C$_{9}$H$_{15}$BN$_{8}$ (P-1, triclinic) by r2SCAN+rVV10 → elastic stiffness constant C$_{24}$ 1.2 GPa, elastic stiffness constant C$_{25}$ 0.6 GPa, elastic stiffness constant C$_{26}$ -6.2 GPa, elastic stiffness constant C$_{34}$ 0.9 GPa, elastic stiffness constant C$_{35}$ 0.2 GPa, elastic stiffness constant C$_{36}$ -2.3 GPa
K2Mn2C12O12·2H2O (P21/c) by r2SCAN+rVV10 → elastic stiffness constant C$_{46}$ -4.5 GPa